clean Cu(111), dicarbonyl(cyclopentadienyl)(ethyl)ruthenium adsorbed on a full inhibitor layer of butanethiol (bound by BuSH → C4H9S* + ½ H2; 6.1 per nm²), less one molecule per cell,, supercell area of 1.48 nm²
functional: optB88-vdW//r2SCAN+rVV10
remark: not checked against measurements
ΔE_ads for the molecularly adsorbed state (negative = stable): -0.73 eV

methylated a-SiO₂ (SiOCH model) with 2.8 Si-CH₃ and 1.4 OH per nm², Si(NCO)4 adsorbed on a full inhibitor layer of (dimethylamino)trimethylsilane (bound by SiMe3(NMe2) + H* → SiC3H9* + C2H7N; 0.7 per nm²), supercell area of 1.45 nm²
functional: HSE06-D3(BJ)//r2SCAN+rVV10
remark: not checked against measurements; one patch of a glass that a learned potential made; the slab may have a lower form
ΔE_ads for the molecularly adsorbed state (negative = stable): -0.85 eV

clean W(110), dimethylbis(methylcyclopentadienyl)hafnium adsorbed on a full inhibitor layer of acetylacetone (enol) (bound by Hacac → C5H7O2* + ½ H2; 2.7 per nm²), supercell area of 1.48 nm²
functional: rev-vdW-DF2//r2SCAN+rVV10
remark: not checked against measurements
ΔE_ads for the molecularly adsorbed state (negative = stable): -0.59 eV

amorphous HfO₂ film surface with an areal OH density of 6.7/nm², tetrakis(ethylmethylamido)hafnium adsorbed on a full inhibitor layer of ethanol (bound by EtOH + OH* → C2H5O* + H2O; 5.9 per nm²), less one molecule per cell,, supercell area of 1.19 nm²
functional: rev-vdW-DF2//r2SCAN+rVV10
remark: not checked against measurements; crowded by its periodic images; one patch of a glass that a learned potential made
ΔE_ads for the molecularly adsorbed state (negative = stable): -0.85 eV